DFT results

SnS (dopant: Na, doping density: 10^20.22/cm³, growth: 700 °C at anion share 1) by HSE (33% exact exchange) defect energies in mass action -> base-10 logarithm of the hole concentration per cm³ 20.23, log10 of the compensating charge concentration in cm⁻³ 17.43, log10 of the solid solubility limit in atoms/cm³ 20.22, solute supersaturation Δμ -0.000683 eV